First-principles data

| crystal | symmetry | case | functional | remark | result | experimental value |
|---|---|---|---|---|---|---|
| MnCo2Sn | Fm-3m | Rh substituting for Co, 1 in 16 | r2SCAN | - | substitution energy -0.86 eV | - |
| Mg$_{2}$CoSn | No. 194 | antimony replacing tin ($\mathrm{Sb_{Sn}}$), 1 of 8 replaced | mTASK | - | density of states within about 0.4 eV of the Fermi level 0.504 states/eV per atom | - |
| La$_{8}$As$_{3}$P$_{3}$N | No. 166 | sulfur replacing phosphorus ($\mathrm{S_{P}}$), 1 of 6 replaced | LDA | - | density of states within about 0.4 eV of the Fermi level 0.553 states/eV per atom | - |
| Mn$_{3}$Co$_{5}$Ni$_{2}$(110) surface | No. 123 | 6.9 Å thick film | LDA | not the ground state | density of states within about 0.2 eV of the Fermi level 1.547 states/eV per atom; spin polarisation near the Fermi level -25.15 %; largest spin moment on one atom 3.793 μB | - |
| TaCo$_{8}$(101) surface | No. 139 | 9.6 Å thick film | HSEsol | - | work function 4.29 eV | - |
| Zr$_{8}$N$_{3}$O$_{2}$ | No. 12 | - | rVV10 | - | density of states within about 0.4 eV of the Fermi level 0.528 states/eV per atom | - |
| Nb$_{2}$MoTe$_{6}$ | No. 12 | atomically thin sheet, 1 monolayer | LDA | - | density of states within about 0.2 eV of the Fermi level 0.364 states/eV per atom | - |
| TiW$_{4}$(110) surface | No. 87 | 19.9 Å thick film | MS-PBEl | - | density of states within about 0.2 eV of the Fermi level 0.720 states/eV per atom | - |
| chromium(311) surface | No. 229 | 6.4 Å thick film | HLE17 | - | density of states within about 0.2 eV of the Fermi level 1.244 states/eV per atom | - |
| ordered Ba$_{0.5}$Ca$_{0.5}$O | No. 62 | rubidium replacing barium ($\mathrm{Rb_{Ba}}$), 1 of 8 replaced | r2SCAN+D3(BJ) | doubtful: the moment doesn't fit the electron count, so bands are partly filled on this k-mesh | net spin moment of the cell 0.816 μB; largest spin moment on one atom 0.195 μB | - |
| Ti$_{3}$C$_{2}$O(010) surface | No. 12 | 9.1 Å thick film | HSE06 | doubtful: it includes the strain energy of another functional's geometry | surface energy 2.62 J/m² | - |
| anatase titanium dioxide(110) surface | No. 141 | 4.0 Å thick film | WC | - | electron affinity 4.15 eV | TiO2 (anatase, I41/amd): electron affinity = 4.1 eV (conduction band minimum relative to vacuum) |
| PdCu2Au4 | P4/mmm | - | PBEsol | - | density of states within about 0.4 eV of the Fermi level 0.298 states/eV per atom; energy of mixing from PdAu6 and PdCu6 in the P4/mmm structure -59.09 meV/atom | - |
| Pd7CuAu | Cm | - | HSE06 | - | volume 14.9 Å³ per atom | - |
| Ti3W2Zn | - | (110) film, about 9 Å thick, with V for the outermost Ti | r2SCAN | doubtful | net moment 0.21 μB per atom | - |
| Sc$_{4}$AsTe$_{3}$ | No. 65 | aluminum replacing arsenic ($\mathrm{Al_{As}}$), 1 of 4 replaced | PBEsol | - | density of states within about 0.4 eV of the Fermi level 0.530 states/eV per atom | - |
| CaSc2SiN4 | Cmcm | - | HISS | - | computed widest gap near the Fermi level 2.802 eV; computed gap between filled and empty levels 2.802 eV | - |
| NaBi2NbO6 | P21/c | (010) surface, 9.1 Å film | PBEsol | - | electron affinity 3.28 eV | - |
| TiWO$_{3}$(100) surface | No. 12 | 20.8 Å thick film | SCAN+rVV10 | - | density of states within about 0.2 eV of the Fermi level 0.507 states/eV per atom | - |
| ZrTi2Sn2Se10 | C2/m | sheet, 1 layer | r2SCAN+D3(BJ) | - | computed smallest direct gap 0.568 eV | - |
| GdPdSb(10-10) surface | No. 186 | 3.9 Å thick film | HSE06 | doubtful: it includes the strain energy of another functional's geometry | surface energy 1.28 J/m² | - |
| AuInSn$_{2}$(11-20) surface | No. 160 | 4.3 Å thick film | rMS-RPBEl | doubtful | density of states within about 0.2 eV of the Fermi level 0.498 states/eV per atom | - |
| NbCrP | No. 189 | - | PBEsol | - | energy of formation -0.82 eV per atom | - |
| ScTiCu$_{4}$Al$_{2}$(110) surface | No. 141 | 10.7 Å thick film | HSE06 | doubtful: it includes the strain energy of another functional's geometry | surface energy 1.81 J/m² | - |
| Pb4Zn3SnSe4Te4 | C2/m | - | MACE-MPA-0 (machine-learned potential) | - | elastic Debye temperature 162.8 K | - |
| La$_{4}$Zn$_{2}$In(0001) surface | No. 166 | 8.4 Å thick film | BEEF-vdW | - | computed band gap 0.00 eV | - |
| ordered Hf$_{0.5}$Ti$_{0.5}$SSe | No. 12 | atomically thin sheet, 1 monolayer | rVV10 | - | ionization potential 5.67 eV | - |
| ordered In$_{0.75}$Ga$_{0.25}$Te$_{0.25}$Se$_{0.75}$ | No. 160 | tin replacing gallium ($\mathrm{Sn_{Ga}}$), 1 of 4 replaced | r2SCAN+D3(BJ) | - | lattice constant a 4.076 Å; mean distance from the doped site to its 4 nearest neighbours 2.774 Å; change in volume per atom 2.039 % | - |
| DyNi2P2 | I4/mmm | (100) face, 3.8 Å film | MACE-MPA-0 (machine-learned potential) | - | surface energy 1.38 J/m² | - |
| Hf$_{6}$TiN$_{7}$ | No. 139 | carbon replacing nitrogen ($\mathrm{C_{N}}$) (site 3 of 4), 7.14% C doping | r2SCAN+SOC | - | density of states within about 0.4 eV of the Fermi level 0.318 states/eV per atom | - |
| SrV2O5 | P21/m | - | r2SCAN | - | lattice constant a 5.124 Å; lattice constant b 3.705 Å; lattice constant c 11.20 Å | - |
| Cd3Hg2Te5 | Imm2 | (100) surface, 6.9 Å film | r2SCAN | - | surface energy 0.24 J/m² | - |